DFT results

Within r2SCAN+rVV10, Nb3WS3Se4Te (Cm, no. 8) (remark: doubtful: it includes the strain energy of another functional's geometry) is found to have an enthalpy of mixing ΔH_mix from the Cm end members W4S3Se4Te and Nb4S3Se4Te of 1.316 meV per atom.